Simulation summary

1. Nb2 S4 Te2 Zr1 (P-3m1): PBEsol+DMFT highest long-lived on-site d-electron moment in the paramagnetic (PM) phase 0.264 μB, largest instantaneous d-shell moment m_inst 1.740 μB, quasiparticle mass enhancement 1.152